When a (010) slab of AlAsN2O [Cc] (5.8 Å slab) is calculated with r2SCAN+D3(BJ)-ATM (remark: doubtful: it includes the strain energy of another functional's geometry), the surface energy per unit area is 1.7 J/m2.

When CsPbICl2 [P4/mmm] is calculated with rSCAN, the effective mass of electrons is 0.19 m₀.